Calculated properties

MS-B86bl run on CaCrMnP2 (I-4m2), Na substituting for Ca, 1 in 5 finished: DOS near EF (about ±0.4 eV) = 0.478 states/eV per atom, degree of spin polarisation around EF = -7.35 %, total spin magnetic moment of the cell = 17.72 μB, largest local magnetic moment (spin contribution) = 1.905 μB
HSEsol run on HfZr3Sb2P2 (P3m1), (11-20) surface, 9.5 Å film finished: calculated bandgap energy = 0.00 eV
r²SCAN+rVV10 run on orthorhombic CsNa2H2F (010) surface (Immm), film 9.2 angstroms in thickness finished: calculated bandgap energy = 3.73 eV
DFT-HSE06 run on monoclinic Ca2Pd2Au3 (001) surface (C2/m), film 12.8 angstroms in thickness (remark: doubtful: it includes the strain energy of another functional's geometry) finished: E_surf = 0.99 J/m2
rVV10 run on monoclinic KCu3Se2 (C2/m), neutral Se-site vacancy (4-fold site), 36 atoms per supercell, pure elements as reference (remark: doubtful: it includes the strain energy of another functional's geometry) finished: defect formation enthalpy ΔHf = 1.48 eV
DFT-PBEsol run on orthorhombic cadmium diarsenide (Pna2_1), neutral As-site vacancy (site 2 of 2), supercell of 24 atoms, under cadmium-rich conditions finished: defect formation enthalpy ΔHf = 1.87 eV
DFT (LDA) run on tetragonal MgSc4Al5 (110) surface (P4/mmm), film 8.9 angstroms in thickness (remark: doubtful: it includes the strain energy of another functional's geometry) finished: E_surf = 1.34 J/m2
DFT-PBEsol run on tetragonal Sc4CNO2 (100) surface (I4/mmm), film 11.2 angstroms in thickness finished: DOS near EF (about ±0.2 eV) = 0.160 states/eV per atom